{"compound": "6-cation-layer rutile (P42/mnm) TiO2(110) slab in vacuum", "system": "bare 2×1 slab cell with 2 N on O sites and 1 vacant O site per 38 Å² cell, dopants in the outermost cation layer", "method": "r2SCAN on r2SCAN+rVV10 geometries", "remark": "the same calculation in r2SCAN+rVV10 missed its lab check", "segregation energy from the film's middle (negative if favorable) [eV per N]": -0.436}
{"compound": "freestanding Hf0.5Zr0.5O2 membrane with (111) faces and 6 cation layers, derived from the monoclinic P21/c polymorph", "system": "Hf and Zr in alternate planes, bare, doped with 2 N for O and 1 O vacancy per 49 Å² cell, dopants in the outermost cation layer", "method": "one-shot HSE06 on r2SCAN+rVV10 orbitals and geometries", "remark": "the same calculation in r2SCAN+rVV10 missed its lab check", "segregation energy from the film's middle (negative if favorable) [eV per N]": -0.521}